Calculated properties

[DFT-LDA] GeSi in Pmma, neutral vacant Si site (VSi), Si-rich limit, 32-atom supercell under -1.2% (100) biaxial strain ({110} of the parent cubic lattice) (remark: doubtful: it includes the strain energy of another functional's geometry): defect formation energy = 3.63 eV
[DFT (PBEsol)] EuMg₄Sb₄Sr in P2/m, substitutional Ge on the Sb site (GeSb) (site 1 of 2), 12.5% Ge doping (remark: doubtful): net spin moment of the cell = 13.22 μB, largest spin moment on one atom = 6.720 μB
[r2SCAN meta-GGA] B₂CNi₂Y in I4/mmm: density of states within about 0.4 eV of the Fermi level = 0.393 states/eV per atom
[DFT (PBE)] Ti5Ge3 in P63/mcm, neutral Ti vacancy (8-fold site), 32-atom cell: density of states within about 0.4 eV of the Fermi level = 0.811 states/eV per atom
[DFT (PBE)] MgSnO3, (0001) film, about 10 Å thick, with Cd for the outermost Mg: electron affinity = 3.70 eV
[LDA (VWN)] AsCoLi in P4/nmm, (001) slab, 18.2 Å thick: density of states within about 0.2 eV of the Fermi level = 0.830 states/eV per atom
[r2SCAN meta-GGA] HfS₈TaZr₂, neutral vacant S site (VS) (site 2 of 4) in a sheet, 24 atoms per supercell: work function = 5.13 eV
[r2SCAN meta-GGA] AlGaSb₂ in C222: density of states within about 0.4 eV of the Fermi level = 0.340 states/eV per atom
[PET-MAD-S 1.6+D3(BJ) (machine-learned potential)] ISSb in Pnma: energy of formation = -0.54 eV/atom; vs experiment: ISSb (phase not stated): formation enthalpy -25.4 kcal/mol (vapour pressure measurement)
[r2SCAN+D3(BJ)] K2AgBiSb2 in P-4m2: density of states within about 0.4 eV of the Fermi level = 0.118 states/eV per atom
[HSE06+D3(BJ)] O₄Sb₂Zn in P4₂/mbc, neutral interstitial Li atom (Liᵢ), 28 atoms per supercell (remark: doubtful: a missing or small moment may come from starting with too little spin, or none): calculated gap between filled and empty levels = 0.000 eV, net spin moment of the cell = 0.000 μB, largest spin moment on one atom = 0.000 μB
[r2SCAN meta-GGA] CHf₂Sn MAX phase, substitutional N on the C site (NC), substitution level 1/8 (remark: doubtful): density of states within about 0.4 eV of the Fermi level = 0.305 states/eV per atom